First-principles data

r²SCAN+rVV10 gives Sc8CoNi2 [C2/m] a shear modulus G of 33 GPa and an elastic modulus of 87 GPa.
r2SCAN predicts that MgRh3 [Pm-3m] has a shear modulus G of 63 GPa and an elastic modulus of 171 GPa.